Calculated properties

PET-OMat-S (machine-learned potential) run on CoBN2 (P-6m2) (remark: doubtful: it includes the strain energy of another functional's geometry) finished: enthalpy of formation = 0.12 eV per atom
PET-OMat-S (machine-learned potential) run on Ge2BiInTe5 (R3m) (remark: doubtful: it includes the strain energy of another functional's geometry) finished: enthalpy of formation = -0.16 eV per atom
PET-OMat-S (machine-learned potential) run on TaAs (Fm-3m) finished: enthalpy of formation = 0.04 eV per atom
PBE+D3(BJ) run on HfSn3S3Se5 (Pm) finished: enthalpy of formation = -0.66 eV per atom
PET-OMAD-S (machine-learned potential) run on Ge4SSe3 (Pmmm) finished: enthalpy of formation = -0.24 eV per atom
DFT-LDA run on SnSi3O8 (Immm) (remark: doubtful: it includes the strain energy of another functional's geometry) finished: enthalpy of formation = -2.69 eV per atom
r2SCAN meta-GGA run on SnCdTe2 (R-3m) (remark: doubtful: it includes the strain energy of another functional's geometry) finished: enthalpy of formation = -0.32 eV per atom
TPSS run on WSe3 (P-421m) (remark: doubtful: it includes the strain energy of another functional's geometry) finished: enthalpy of formation = 0.06 eV per atom
DFT (PBEsol) run on BaZrPb2Se7 (Imma) finished: enthalpy of formation = -0.70 eV per atom
SCAN run on Cs2AuInI6 (P4/mmm) (remark: doubtful: it includes the strain energy of another functional's geometry) finished: enthalpy of formation = -1.08 eV per atom
SevenNet-0 (machine-learned potential) run on Hf2SnSiO8 (I-4m2) finished: enthalpy of formation = -2.78 eV per atom
revPBE run on Y3Sc4N7 (Cm) (remark: doubtful: it includes the strain energy of another functional's geometry) finished: enthalpy of formation = -1.63 eV per atom
MACE-MPA-0 (machine-learned potential) run on Mn6IrNi (P-6m2) finished: enthalpy of formation = -0.11 eV per atom
vdW-DF2 run on WRuO4 (P-6m2) (remark: doubtful: it includes the strain energy of another functional's geometry) finished: enthalpy of formation = -1.39 eV per atom
PBE+D3(BJ) run on MgSn2ZnO4 (I4mm) finished: enthalpy of formation = -1.48 eV per atom
r2SCAN meta-GGA run on H2HgGeO4 (Pmc21) finished: enthalpy of formation = -1.09 eV per atom